r²SCAN+rVV10 run on polar orthorhombic (Pca21) Hf0.5Zr0.5O2 with Gd on 12.5% of the cation sites, Ce on 6.25% of the cation sites and compensating vacancies on 3.12% of the O sites, stress-free, one quasi-random Hf13Zr13Gd4Ce2O62 cell (remark: the polar phase is strongly distorted; a more distorted form of the stress-free polar phase is lower) finished: effective coordination number around Gd = 7.2, average bond distance of Gd to its bonded neighbors = 2.340 angstrom, effective coordination number around Hf = 6.6, average bond distance of Hf to its bonded neighbors = 2.134 angstrom, effective coordination number around Zr = 6.4, average bond distance of Zr to its bonded neighbors = 2.138 angstrom
r²SCAN+rVV10 run on tetragonal (P42/nmc) phase of HfO2 doped with Gd on 12.5% of cation sites, with 3.12% of the O sites vacant for charge compensation, ε_xx = ε_yy = +2% referred to the polar phase's (001) plane, this phase's own lowest-energy orientation, one SQS realization, Hf28Gd4O62 (remark: the tetragonal cell is distorted, and is tetragonal only on average) finished: effective coordination number around Gd = 6.8, average bond distance of Gd to its bonded neighbors = 2.346 angstrom, effective coordination number around Hf = 6.3, average bond distance of Hf to its bonded neighbors = 2.131 angstrom, effective coordination number around O = 3.3, average bond distance of O to its bonded neighbors = 2.150 angstrom
r²SCAN+rVV10 run on Pca2₁ Hf0.5Zr0.5O2 with 6.25% Gd on cation sites, compensated by vacancies on 1.56% of O sites, ε_xx = ε_yy = +1% referred to the polar phase's (111) plane, this phase's own lowest-energy orientation, one SQS realization, Hf15Zr15Gd2O63 finished: effective coordination number around Gd = 6.4, average bond distance of Gd to its bonded neighbors = 2.303 angstrom, effective coordination number around Hf = 6.7, average bond distance of Hf to its bonded neighbors = 2.137 angstrom, effective coordination number around Zr = 6.5, average bond distance of Zr to its bonded neighbors = 2.147 angstrom
r²SCAN+rVV10 run on TiO2:Gd,H (rutile, 1 Gd_Ti + 1 H_i in 8 f.u.), stress-free P1 structure, lowest-energy arrangement identified (remark: not checked against measurements) finished: effective number of nearest neighbors around Gd = 5.9, greatest distance of any Gd atom from its ideal site = 0.22 angstrom, greatest distance of any O atom from its ideal site = 0.40 angstrom, average length of the bonds to hydrogen = 0.978 angstrom, minimum bond length around H = 0.978 angstrom, effective number of nearest neighbors around H = 1